DFT results

compound, system, theory, remark, Bader partial charge on the reacting N atom in the transition-state structure [e], Bader partial charge on the reacting H atom in the transition-state structure [e], Bader partial charge on the reacting Ru atom in the transition-state structure [e]
amorphous Si₃N₄ surface with 4.3 F atoms and 4.3 NH groups per nm², "reaction N-H* + Ru(EtCp)2 → N-Ru(EtCp)* + EtCpH (Ru(EtCp)2 = bis(ethylcyclopentadienyl)ruthenium), A = 1.16 nm² per cell", r2SCAN+rVV10, one patch of a glass that a learned potential made; the slab has a lower form, -2.05, 0.34, 0.78